DFT results

| formula | symmetry | case | theory | result |
|---|---|---|---|---|
| In3Au2Sc2 | C2/m | - | r2SCAN-L | density of states N(E) averaged over approximately EF ± 0.2 eV 0.407 states/eV per atom |
| FeCoPt | P63/mmc | at 4.5 GPa | DFT (LDA) | density of states N(E) averaged over approximately EF ± 0.2 eV 0.588 states/eV per atom; electron spin polarization in an energy window around EF -45.10 %; maximum site-projected spin moment 2.642 Bohr magnetons |
| NbHf4CN4 | R3m | same cell size and shape as Ti4NbCN4 | DFT (r2SCAN) | density of states N(E) averaged over approximately EF ± 0.2 eV 0.247 states/eV per atom |
| 2H-tantalum(IV) selenide | - | - | DFT (r2SCAN) | density of states N(E) averaged over approximately EF ± 0.2 eV 0.782 states/eV per atom |
| Nb2V2Ge3 | R-3m | - | DFT-PBEsol | density of states N(E) averaged over approximately EF ± 0.2 eV 0.740 states/eV per atom |
| V6PdGa | Pm-3 | on the lattice of Cr6PdGa | TM | density of states N(E) averaged over approximately EF ± 0.2 eV 1.541 states/eV per atom |
| SnGaPt2Ca | P4/nmm | - | SOGGA | density of states N(E) averaged over approximately EF ± 0.2 eV 0.505 states/eV per atom |
| Ta2HfS2Se4 | P3m1 | - | r2SCAN+rVV10 | density of states N(E) averaged over approximately EF ± 0.2 eV 0.597 states/eV per atom |
| AlCuCo | I4mm | uniaxial [100] strain of -0.75% | LAK | density of states N(E) averaged over approximately EF ± 0.2 eV 0.444 states/eV per atom; Fermi-surface average of vF 4.314 10⁵ m/s |
| Ni3PdB2 | Fmm2 | uniaxial [100] strain of +1% | DFT (LDA) | density of states N(E) averaged over approximately EF ± 0.2 eV 0.572 states/eV per atom |
| BiCu4Au5 | P3m1 | - | LDA+SOC | density of states N(E) averaged over approximately EF ± 0.2 eV 0.377 states/eV per atom |
| Ga2Y | P6/mmm | - | PBEsol+SOC | density of states N(E) averaged over approximately EF ± 0.2 eV 0.416 states/eV per atom; Fermi-surface average of vF 6.364 10⁵ m/s |